formula & space group & case & functional & remark & result \\
\hline
Pb$_{2}$Sn$_{2}$Se$_{2}$STe & Cm, No. 8 & +2% biaxial strain in the (001) plane & DFT (r2SCAN) & doubtful: the cells may differ in a second way, such as a distortion that only some of them made, so their differences needn't come from the stated change & minimum optical phonon frequency ω$_{min}$ at the Γ point (imaginary modes negative) -44.91 cm⁻¹ \\
MgCdSe$_{2}$ & P$\bar{4}$m2, No. 115 & - & DFT-PBEsol & - & minimum optical phonon frequency ω$_{min}$ at the Γ point (imaginary modes negative) 39.42 cm⁻¹; mean clamped-ion dielectric constant 6.003; directionally averaged long-wavelength refractive index 2.450 \\